Computed values

[MACE-MPA-0+D3(BJ) (machine-learned potential)] HfTiS2Se2 [C2/m], neutral S vacancy, 36-atom cell, from the pure elements: formation energy = 2.83 eV
[DFT (r2SCAN)] GaTaO4 [C2/m], (001) surface, 6.4 Å film: VBM depth below vacuum = 7.20 eV
[HSE03] trigonal ZrOsAs [No. 157], antimony-for-arsenic substitution (next to 6 Os and 3 Zr), sublattice concentration 1/9 (remark: doubtful: the cells may differ in a second way, such as a distortion that only some of them made, so their differences needn't come from the stated change): mean density of states in a window of roughly ±0.4 eV centred on EF = 0.377 states/eV per atom
[DFT (r2SCAN)] hexagonal Sc3Pd2Al4 [No. 174]: calculated energy gap = 0.00 eV
[r²SCAN+SOC] hexagonal ordered Ba0.5Sr0.5Mg6Zn4 [No. 187]: ΔHf = -0.14 eV per atom
[hybrid DFT (HSE06)] tetragonal Mg4Rh3Cu [No. 139], (100) facet, 10.9 Å thick: work function = 4.08 eV
[hybrid DFT (HSE06)] orthorhombic B5N4P [No. 44], neutral interstitial lithium, periodic cell with 70 atoms: calculated max. energy gap near EF = 1.172 eV, calculated HOMO-LUMO gap = 0.000 eV
[DFT-PBEsol] orthorhombic WTiC2 [No. 25], tantalum-for-titanium substitution, sublattice concentration 1/8: substitutional energy = -0.28 eV
[LDA+SOC] trigonal BaCaIrZn6 [No. 156]: mean density of states in a window of roughly ±0.4 eV centred on EF = 0.466 states/eV per atom
[vdW-DF3-opt2] Y3AlN [Cmcm], (110) surface, 13.6 Å film (remark: doubtful: it includes the strain energy of another functional's geometry): specific surface energy = 1.30 J m-2
[WC] rhombohedral ordered In0.25Al0.75As0.75Sb0.25 [No. 160], (11-20) facet, 10.4 Å thick: electron affinity χ = 4.24 eV
[hybrid DFT (HSE06)] hexagonal Hf5Si3 [No. 193]: mean density of states in a window of roughly ±0.4 eV centred on EF = 0.357 states/eV per atom
[hybrid DFT (HSE06)] monoclinic ordered Cd0.75Hg0.25S [No. 6], indium-for-mercury substitution, sublattice concentration 1/4: calculated max. energy gap near EF = 1.589 eV, calculated HOMO-LUMO gap = 0.000 eV
[hybrid DFT (HSE06)] cubic ScIrCoGa [No. 216]: mean density of states in a window of roughly ±0.2 eV centred on EF = 0.091 states/eV per atom
[OFR2] rhombohedral BiRu3O6 [No. 146], neutral interstitial hydrogen, 30-atom host supercell, chemical potentials taken from the elemental phases (remark: doubtful: it includes the strain energy of another functional's geometry): formation energy = 0.18 eV
[optB88-vdW] NbRu2Al [Fm-3m], Ge substituting for Al, 1 in 8: mean density of states in a window of roughly ±0.4 eV centred on EF = 0.305 states/eV per atom